Simulation summary

We ran HSE06-D3(BJ)//r²SCAN+rVV10 on the etch step (*N)2(*NH)SiF + HF(g) → (*N)(*NH)SiF2 + *NH (HF breaking the Si-N back bond (to *N), with a neighbouring group of the surface as the proton's relay) on NH2/NH-terminated a-Si3N4 (4.3 NH2 nm⁻², 4.3 NH nm⁻²) (site: Si, initial bonds: F 1.61 Å, N 1.70 Å, N 1.78 Å, N 1.82 Å, bond broken: 1.82 Å, cell area: 1.16 nm²) (remark: not checked against measurements; one patch of a glass that a learned potential made; one site of one small amorphous model; the surface is metastable, as it has a lower form) and found that its E_ads of the reactant (negative if bound) is -0.64 eV and its reaction energy at the most favourable site found (product relative to separated reactants) is -2.11 eV. When the reaction CH3(g) + H* → CH4(g) (abstraction by a radical) at a surface N atom on InN(000-1) with adsorbed H (three-quarters of the surface atoms H-terminated, A = 1.30 nm² per cell) is calculated with HSE06-D3(BJ)//r²SCAN+rVV10 (remark: not checked against measurements), the reactant adsorption energy (negative if bound) is -0.26 eV, the net reaction energy including product desorption, from separated reactants to separated products is 0.04 eV, the reaction energy excluding product desorption (separated reactants to adsorbed products) is -0.18 eV and the desorption energy of the gaseous product is 0.22 eV.